First-principles data

monoclinic ZrO₂ (space group P2₁/c, No. 14), aluminum atom occupying a zirconium lattice site (AlZr), defect charge of -1 / r2SCAN meta-GGA (remark: such values missed their lab check, which had only other elements) / initial-state ΔBE(Zr 3d) vs. defect-free crystal (single atom at r = 3.1 Å from defect center): -0.28 eV / initial-state ΔBE(Zr 3d) vs. defect-free crystal (single atom at r = 3.3 Å from defect center): -0.19 eV / initial-state Zr 3d core-level binding-energy shift relative to the perfect crystal, averaged over 2 atoms 3.4 Å from the defect center: -0.18 eV / zirconium 3d initial-state core-level shift (CLS) in binding energy with respect to the pristine crystal, for the one atom with the lower value among 2 inequivalent types 3.6 Å from the center of the defect: -0.38 eV / Zr 3d BE shift vs. defect-free bulk in the initial-state approximation (single atom 3.6 Å from the defect centre, higher-valued of 2 environments at this distance): -0.29 eV / initial-state ΔBE(Zr 3d) vs. defect-free crystal (single atom at r = 3.8 Å from defect center): -0.37 eV